When Sr2SnGeSe4 [P2/m] is calculated with r2SCAN+rVV10, the stiffness coefficient c$_{46}$ is 17.8 GPa. When Mn23C6 [Fm-3m] is calculated with r²SCAN, the stiffness coefficient c$_{11}$ is 299 GPa, the stiffness coefficient c$_{12}$ is 84.9 GPa and the stiffness coefficient c$_{44}$ is 107 GPa. When Mg2In4Bi3 [P-1] is calculated with r2SCAN+rVV10, the stiffness coefficient c$_{24}$ is -2.3 GPa, the stiffness coefficient c$_{25}$ is 1.8 GPa, the stiffness coefficient c$_{26}$ is 8.0 GPa, the stiffness coefficient c$_{34}$ is -4.7 GPa, the stiffness coefficient c$_{35}$ is 5.4 GPa and the stiffness coefficient c$_{36}$ is 5.0 GPa. We ran r²SCAN on ZrFe$_{4}$B$_{2}$ [P4$_{2}$/mnm] and found that its stiffness coefficient c$_{11}$ is 312 GPa, its stiffness coefficient c$_{12}$ is 84.6 GPa, its stiffness coefficient c$_{13}$ is 143 GPa, its stiffness coefficient c$_{33}$ is 312 GPa, its stiffness coefficient c$_{44}$ is 132 GPa and its stiffness coefficient c$_{66}$ is 110 GPa.